Computed values

Q: What does LDA give for a neutral O interstitial in α-Sn in Fd-3m (32-atom cell, from the pure elements) (remark: doubtful: it includes the strain energy of another functional's geometry)?
A: The ΔE_f is -1.54 eV.

Q: What does PET-OMAD-S (machine-learned potential) give for a neutral vacant Ti site in Mo1 S3 Se1 Ti1 in P3m1 (24-atom cell, chemical potentials of the pure elements) (remark: doubtful: it includes the strain energy of another functional's geometry)?
A: The ΔE_f is 4.99 eV.

Task: estimate the r²SCAN+rVV10 result for the neutral vacancy in trigonal Te in P3221 (referenced to the elemental phases, 27 atoms per supercell, biaxial ε_∥ = +1.6% in (0001)) (remark: doubtful: it includes the strain energy of another functional's geometry).
Answer: ΔE_f 1.21 eV
Experiment gives Te (P3121) a vacancy formation energy of 0.8 eV (single crystal, approximate, from quenched-in acceptor concentration attributed to vacancies, quenching).

Task: estimate the PET-MAD-S 1.6 (machine-learned potential) result for a neutral vacant Hf site in C2 Hf1 Ta1 in P-6m2 (32-atom cell, chemical potentials of the pure elements).
Answer: ΔE_f 6.60 eV

Q: What does PET-OMat-S (machine-learned potential) give for a neutral vacant Si site (next to 3 Ge, 2 Si, 1 Ta and 4 W) in Ge5 Si5 Ta2 W3 in Cm (45-atom cell, chemical potentials of the pure elements)?
A: The ΔE_f is 2.03 eV.

Q: What does PBEsol give for a neutral vacant O site in Ag1 Au1 O1 in Cmme (24-atom cell, chemical potentials of the pure elements)?
A: The ΔE_f is 0.51 eV.

Task: estimate the WC result for the neutral H self-interstitial in H1 Lu1 S1 in P4/nmm (24-atom cell, chemical potentials of the pure elements) (remark: doubtful: it includes the strain energy of another functional's geometry).
Answer: ΔE_f 1.65 eV

Q: What does PBE give for a neutral vacant Si site (next to 3 Co and 6 Ti) in Co1 Si1 Ti1 in P31m (27-atom cell, chemical potentials of the pure elements)?
A: The ΔE_f is 3.34 eV.

Task: estimate the PBEsol result for a neutral Au vacancy (2-fold site) in Au2PbP2 in Cmcm (30-atom cell, from the pure elements).
Answer: ΔE_f 1.07 eV

Q: What does r2SCAN give for a neutral vacant C site (site 2 of 3) in C5 Hf3 W3 in Cm (33-atom cell, chemical potentials of the pure elements)?
A: The ΔE_f is 1.21 eV.

Task: estimate the SevenNet-0 (machine-learned potential) result for a neutral Li interstitial defect in Al1 In1 N2 in P3m1 ((0001) biaxial strain ε = +1.5% (indexed on the ordered crystal's axes), 36 atoms per cell, elemental reference states).
Answer: ΔE_f 0.02 eV

Task: estimate the PBEsol result for a neutral vacant Te site (site 4 of 5) in Ge1 Sb2 Sn1 Te5 in Cm (36-atom cell, chemical potentials of the pure elements).
Answer: ΔE_f 1.56 eV